DFT results

We ran DD-r2SCAN on C on Si's site next to interstitial H in diamond cubic Si (Fd-3m) (in its lowest form at each charge) and found that its P_min (q = 0), lowest principal value of the elastic dipole tensor P_ij (P > 0 for expansion) is -11.6 eV, its second-largest principal component of the elastic dipole tensor for charge state 0 (positive if the defect expands the lattice) is -11.6 eV and its P_1 in the 0 charge state (elastic dipole principal values ordered P_1 ≥ P_2 ≥ P_3, positive for dilatation of the crystal) is 4.3 eV. When Be substituting for Si (Be_{Si}) in tetragonal GeSi3 (P-4m2) (ordered alloy, Wyckoff position 2g with 2 Si and 2 Ge neighbors at an average distance of 2.38 Å) is calculated with DD-RSH-CAM (remark: a further charge may be stable; this method missed its lab check), the highest thermodynamically stable charge state is 0.00 e and the minimum stable charge state is -2 e. We ran r2SCAN with a full core hole on the O atom (of those within 4 Å) whose 1s level changes most at an O vacancy (charge +2) in amorphous InGaZnO4 (a-InGaZnO4) (remark: such values missed their lab check; a learned potential made the glass; some sites include a lasting rearrangement of the glass) and found that its 1σ scatter of the O K-edge XAS center-of-gravity shift over 64 sites is 0.27 eV, its first-moment (centroid) shift ΔE of the O K-edge absorption versus the same atom in the defect-free host, mean for the 3 sites coordinated to 2 Ga and 2 Zn is -0.08 eV, its first-moment (centroid) shift ΔE of the O K-edge absorption versus the same atom in the defect-free host, mean for the 4 sites coordinated to 2 In and 1 Ga is -0.21 eV, its shift of the centroid of the O K-edge absorption (relative to the same atom without the defect, mean over the 9 sites where it's bonded to 2 In, 1 Ga and 1 Zn) is -0.01 eV, its first-moment (centroid) shift ΔE of the O K-edge absorption versus the same atom in the defect-free host, mean for the 6 sites coordinated to 3 In and 1 Ga is -0.31 eV and its first-moment (centroid) shift ΔE of the O K-edge absorption versus the same atom in the defect-free host, mean for the 4 sites coordinated to 3 In and 1 Zn is -0.08 eV. We ran DFT-r2SCAN on HfGa (Pbcm) (r2SCAN structure, axes c < b < a) and found that its product of bulk resistivity and electron mean free path for current along a, with constant mean free path is 84.3 ×10⁻¹⁶ Ω m², its ρ₀λ product along b (constant mean free path approximation) is 30.3 ×10⁻¹⁶ Ω m², its product of bulk resistivity and electron mean free path for current along c, with constant mean free path is 17.8 ×10⁻¹⁶ Ω m² and its product of bulk resistivity and electron mean free path ρ_0λ (constant λ, conductivity averaged over directions) is 29.7 ×10⁻¹⁶ Ω m². We ran PBE0-D3(BJ)//ωB97X-D3(BJ) on gaseous PbCl4 (name: lead tetrachloride) (remark: not checked against measurements) and found that its vertical ionisation energy (VIE) is 11.59 eV, its adiabatic ionization energy is 10.87 eV, its electron affinity (vertical) is 2.85 eV, its EA (adiabatic) is 3.81 eV and its anion VDE is 4.39 eV. We ran DFT-r2SCAN on iridium in place of an ruthenium atom in amorphous Ru37Ta37N26 (arithmetic mean over sites) (remark: not checked against measurements; a learned potential made the glass; only 2 sites gave a value; sites were chosen for an easy hop of the host's atom) and found that its vacancy exchange barrier with a neighboring Ru vacancy is 1.56 eV. We ran PBEsol on HSE06 geometries on a pair made of an O vacancy defect and an Al vacancy defect (Vac_{O}–Vac_{Al}) in θ-Al2O3 (C2/m) (charge +2, spin 3/2, on the Al site with 4 O at a mean 1.77 Å and the O site with 3 Al at a mean 1.83 Å, about Cs symmetry, nucleus: Al with 6 O at 1.85 to 1.93 Å, part of the defect, 3.52 Å from the atom with the most spin) (remark: the ground state is unsure) and found that its ²⁷Al quadrupolar coupling constant is -6.76 MHz and its N↑ − N↓ in the atom's Voronoi cell is -0.011 electrons. We ran harmonic transition-state theory on rev-vdW-DF2 on SiClF2* -> SiF2* + Cl* on PtSi(011) with Si termination, in the b < a < c setting (remark: this method missed its lab check on barriers) and found that its log10 of the forward rate coefficient in s⁻¹ at 200 °C is 9.0, its log10 of the forward rate coefficient in s⁻¹ at 300 °C is 9.6, its log10 of the forward rate coefficient in s⁻¹ at 400 °C is 10.0 and its log10 k_b (s⁻¹ per site, unit coverages) at 300 °C is 7.0. We ran DFT-r2SCAN on orthorhombic CaRhIn4 (Pmma) (r²SCAN geometry, b < c < a setting) and found that its product of bulk resistivity and electron mean free path for current along a, with constant mean free path is 39.5 ×10⁻¹⁶ Ω m², its ρ₀λ product along b (constant mean free path approximation) is 20.3 ×10⁻¹⁶ Ω m², its product of bulk resistivity and electron mean free path for current along c, with constant mean free path is 36.0 ×10⁻¹⁶ Ω m² and its product of bulk resistivity and electron mean free path ρ_0λ (constant λ, conductivity averaged over directions) is 29.3 ×10⁻¹⁶ Ω m². We ran PBE0-D3(BJ)//ωB97X-D3(BJ) on the gas-phase dissociative electron attachment e⁻ + WCl3Br2 → WCl2Br2 + Cl⁻ (remark: not checked against measurements) and found that its thermochemical reaction threshold ΔE(0 K) is -0.78 eV. When a gain peak (mostly the O-C stretch of CH3 bonded to O) in the infrared difference spectrum (after less before, reacting groups only, field normal to the surface, 20 cm-1 line width) of the step O-H* + Hf(OMe)4 → O-Hf(OMe)3* + MeOH on α-cristobalite SiO2(101) with 4.9 single silanols per nm² (1.6 nm² cell) is calculated with r2SCAN+rVV10 (remark: not checked against measurements; the product may have lower forms), the gain in integrated IR intensity per cell, taken as that of one line of matching height is 170 km/mol. We ran rev-vdW-DF2 on the O-covered (8.5 atoms/nm²), Al/Ni-terminated NiAl(110) surface with one H adatom added (surface cell area 0.94 nm²) and found that its q_Bader(ads) is -0.48 e, its ΔWF on adsorption is 0.03 eV and its ω_max of the adsorbate (harmonic) is 1289 1/cm. When cyclo[C(CHC)CCCHCH] adsorbed on Ir(111) is calculated with rev-vdW-DF2 (remark: this method missed its lab check), the formation energy ΔE_f with respect to gaseous CH4 and H2 is 8.11 eV. We ran HSE06-D3(BJ)//r2SCAN+rVV10 on the reaction Zr* + 4 F* + 4 HCl(g) → Zr vacancy + ZrCl4(g) + 4 HF(g) at a top Zr atom (originally bonded to 6 F) on β-ZrF4(-111) (1.80 nm² cell) (remark: r2SCAN+rVV10 missed its lab check on which materials etch) and found that its energy change of the overall reaction per etched atom is 2.97 eV. When the gas-phase reaction Zn(OtBu)2 → Zn(OtBu) + OtBu is calculated with CCSD(T)//PBE0-D3(BJ) (remark: not checked against measurements), the bond dissociation energy at 298 K (as an enthalpy) is 380.7 kJ mol⁻¹. When HfCp2Cl2 adsorbed on amorphous Si3N4 with 4.3 NH2 and 4.3 NH per nm² (undissociated, 0.86 molecules/nm²) is calculated with RPBE-D3//r2SCAN+rVV10 (remark: not checked against measurements; one small patch, and a learned potential made the glass; the surface is metastable, as it has a lower form), the adsorbate binding energy E_b (more negative = stronger binding) is -0.98 eV. We ran RPBE ΔSCF on r2SCAN+rVV10 geometries on a C atom (bonded to 3 H and Hf, and to 2 Mo of the surface) of intact adsorbed HfCp2Me2 on Mo(110), with half a layer of O in threefold hollows (2×1) (coverage 0.89 per nm²) (remark: its lab check passed, but had no case like this; at best metastable, as a reacted form is lower) and found that its C 1s core-electron binding energy (CEBE) from E_F on a scale anchored to one measured line is 284.57 eV. When loss of neutral OAc from HfCl3(OAc)⁻ to form HfCl3⁻ in the gas phase is calculated with ωB97M-V//ωB97X-D3(BJ) (remark: not checked against measurements), the fragmentation energy at 0 K is 5.30 eV. When the loss of one H atom from adsorbed HCN to the Ni(111) surface, leaving CN* and H* is calculated with r2SCAN+rVV10//rev-vdW-DF2 (remark: not checked against measurements), the ΔE_rxn (species adsorbed separately) is -0.06 eV. We ran transition-state theory on r2SCAN+rVV10 on the reaction Si2H6(g) → Si2H5* + H* (dissociative adsorption) at the two atoms of one dimer (bare Ge and bare Ge) on clean Si(001) 2×1 surface terminated by two atomic layers of Ge (2.36 nm² surface cell) (remark: this method missed its lab check on barriers) and found that its log k (base 10, s⁻¹) referenced to the adsorbed state, T = 800 °C is 9.5 and its log k (base 10, s⁻¹) referenced to the adsorbed state, T = 1000 °C is 9.9. We ran r2SCAN-D4//ωB97X-D3(BJ) on gaseous MoH5⁺ (triplet, rearranged, cation of: molybdenum pentahydride) (remark: the singlet is spin-contaminated, so the true gap is probably about twice this) and found that its E_el(S = 0) − E_el(S = 1) is 0.42 eV. We ran r2SCAN + SOC + Boltzmann transport with a constant mean free path on YAu (Cmcm) (r2SCAN structure, axes a < c < b) (remark: not checked against measurements) and found that its three-axis average of the transverse orbital MR at a field-mean free path product of 100 T nm is 0.99 %, its three-axis average of the transverse orbital MR at a field-mean free path product of 1000 T nm is 36 %, its orbital Δρ/ρ (B ∥ I, three-axis average, Bℓ = 100 T nm) is 0.47 % and its orbital Δρ/ρ (B ∥ I, three-axis average, Bℓ = 1000 T nm) is 16 %. When the aqueous conversion of [Zn(C3H3O4)(H2O)5]⁺ (octahedral, singlet, ligand bound by 1 carboxyl O, protonated at carboxyl O) to [Zn(C3H3O4)(H2O)4]⁺ (trigonal bipyramidal, singlet, ligand bound by 1 carboxyl O, protonated at carboxyl O) (balanced by liquid water; ligand, in any protonation state: malonate) is calculated with PBE0-D3(BJ)/SMD//B3LYP-D4 with no outer waters (remark: not checked against measurements), the ΔG⦵ at 25 °C is 3.5 kJ mol⁻¹. When an O atom (bonded to 3 Ti at 2.10 to 2.40 Å and 2 Zr at 2.17 to 2.32 Å; 2.9 Å from the defect's centre; 1.5 Å outside the electrode's outer plane that the polarization points away from) at F on O's site (1.3 Å outside the electrode's outer plane that the polarization points away from) in a stack of TiN(111)/orthorhombic Hf0.5Zr0.5O2/TiN(111) stack with 5.6 additional O atoms per nm² is calculated with PBEsol ΔSCF on r2SCAN geometries (remark: atoms' shifts narrowly missed their lab check; one small model of the interface; the oxide has a head-to-head domain wall; the shift's zero is unsure by a few tenths of an eV), the core-level O 1s binding-energy shift (relative to the mean line 3 to 5.5 Å from the metal in the orthorhombic Hf0.5Zr0.5O2 without the defect) is -0.30 eV, the initial-state part of the O 1s shift (relative to the mean line 3 to 5.5 Å from the metal in the orthorhombic Hf0.5Zr0.5O2 without the defect) is 0.21 eV and the final-state (screening) part of the O 1s shift (relative to the mean line 3 to 5.5 Å from the metal in the orthorhombic Hf0.5Zr0.5O2 without the defect) is -0.51 eV.